Zn on Si's site next to interstitial F in diamond cubic Si [Fd-3m] (charge 0, spin 1/2, about Cs symmetry) was studied in DD-PBE0 on HSE06 geometries, where its net spin on all the F atoms equals 0.02 electrons, its net spin on all the Si atoms equals 0.87 electrons and its net spin on all the Zn atoms equals 0.12 electrons.